CH3C(CH2)NC(CH3)NC(CH2)CH3* → CH3C(CH2)NC(CH3)NCCH3* + CH2* on Ni-terminated δ-Ni2Si(100) (lattice parameters b < a < c) / RPBE//rev-vdW-DF2 (remark: not checked against measurements) / reaction energy at infinite separation of the adsorbed species: 1.06 eV
the reaction CH3NH* → CH2NH* + H* on Co(0001) / optB88-vdW//rev-vdW-DF2 (remark: not checked against measurements) / reaction energy at infinite separation of the adsorbed species: 0.00 eV
surface step Ru(OH)(ads) → Ru(ads) + OH(ads) on RuAl(100) with Al termination / r²SCAN+rVV10//rev-vdW-DF2 (remark: this method puts whole depositions too far uphill) / reaction energy at infinite separation of the adsorbed species: -0.44 eV
bare Mo(110), reaction Ta(NtBu)(NMe2)3 → Ta(NtBu)(NMe2)2* + NMe2* (Ta(NtBu)(NMe2)3 = (tert-butylimido)tris(dimethylamido)tantalum), 1.12 nm² cell / RPBE//r²SCAN+rVV10 (remark: not checked against measurements) / reaction energy from the separated reactants to the adsorbed products: -0.53 eV
amorphous SiO2 with 4.1 OH/nm², reaction O-[C3H9Si]* + MoOCl4 → O-MoOCl3* + [C3H9Si]Cl at a full inhibitor layer of (dimethylamino)trimethylsilane (bound by SiMe3(NMe2) + H* → SiC3H9* + C2H7N; 2.8 per nm²), less one molecule per cell,, supercell area of 1.45 nm² / rev-vdW-DF2//r²SCAN+rVV10 (remark: not checked against measurements; one patch of a glass that a learned potential made; the slab has a lower form) / reaction energy from the separated reactants to the adsorbed products: -0.01 eV / energy of the separated products relative to the separated reactants: 0.08 eV
reaction Ti(N(CH3)2)* → Ti* + N(CH3)2* on Si/Ti-terminated C54-TiSi2(131) (axes a < b < c) / RPBE//rev-vdW-DF2 (remark: this method puts whole depositions too far uphill) / reaction energy at infinite separation of the adsorbed species: 0.52 eV
Cl abstraction from CuCl* by Al(CH3CH(CH2)CH3)3* to produce Cu* and Al(CH3CH(CH2)CH3)3Cl* on the Al-terminated θ-CuAl2(001) slab / optB88-vdW//rev-vdW-DF2 (remark: this method puts whole depositions too far uphill; the surface itself rearranges) / reaction energy at infinite separation of the adsorbed species: -0.17 eV
the reaction (Cp)* → cyclo[CCHCHCHCH]* + H* on Al/Ni-terminated NiAl(110) precovered with 12.8 Al per nm², 0.94 nm² cell / optB88-vdW//rev-vdW-DF2 (remark: not checked against measurements; the surface itself rearranges) / reaction energy at infinite separation of the adsorbed species: 0.48 eV
reaction Ir(CH3C(O)CHC(CH2)O)(acac)2* → Ir(acac)2* + CH3C(O)CHC(CH2)O* on Al/Ir-terminated IrAl(110), acac: acetylacetonate / rev-vdW-DF2 (remark: this method puts whole depositions too far uphill) / reaction energy at infinite separation of the adsorbed species: -1.11 eV
the reaction C2H4* → CH2CH* + H* on N/Ti-terminated TiN(100) / optB88-vdW//rev-vdW-DF2 (remark: not checked against measurements) / reaction energy at infinite separation of the adsorbed species: 0.91 eV
SiHCl2* → SiCl2* + H* on the Si-terminated NbSi2(10-12) surface / RPBE//rev-vdW-DF2 (remark: not checked against measurements) / reaction energy at infinite separation of the adsorbed species: -0.26 eV
bare Ru(0001), reaction HfCl4 → HfCl3* + Cl* at a full inhibitor layer of thiophene (bound by thiophene → C4H4S*; 2.5 per nm²), 1.57 nm² cell / optB88-vdW//r²SCAN+rVV10 (remark: not checked against measurements) / reaction energy from the separated reactants to the adsorbed products: -0.80 eV
the reaction CHNH2* → CHNH* + H* on Ir(111) / optB88-vdW//rev-vdW-DF2 (remark: not checked against measurements) / reaction energy at infinite separation of the adsorbed species: 0.06 eV
surface step Si2H6* + Br* → SiH3SiH2* + HBr* on the (110) face of tungsten / rev-vdW-DF2 (remark: not checked against measurements; an adsorbate has partly split) / reaction energy at infinite separation of the adsorbed species: 2.21 eV
amorphous Ta2O5 with 4.7 OH/nm², reaction O-[C3H9Si]* + Hf(NMe2)4 → O-Hf(NMe2)3* + [C3H9Si]NMe2 (Hf(NMe2)4 = tetrakis(dimethylamido)hafnium) at a full inhibitor layer of (dimethylamino)trimethylsilane (bound by SiMe3(NMe2) + H* → SiC3H9* + C2H7N; 3.9 per nm²), less one molecule per cell,, supercell area of 1.27 nm² / HSE06-D3(BJ)//r²SCAN+rVV10 (remark: not checked against measurements; one patch of a glass that a learned potential made; the slab has a lower form) / reaction energy from the separated reactants to the adsorbed products: 0.11 eV / energy of the separated products relative to the separated reactants: -0.46 eV
otherwise bare Si(001)-(2×1), reaction SiH3* → SiH2* + H* (decomposition of an adsorbed fragment; the group's H moves to a surface Si atom that is three or more bonds from its site, and its Si atom bonds to a surface Ge atom that is bonded to its site) at the two atoms of one dimer (Si-SiH3 and Ge-H), surface supercell of 2.36 nm² / RPBE//r²SCAN+rVV10 (remark: not checked against measurements; a bare dimer is flat rather than buckled in some state) / reaction energy (ΔE_rxn): 0.39 eV / E_rxn to the product, at the best site located: -0.69 eV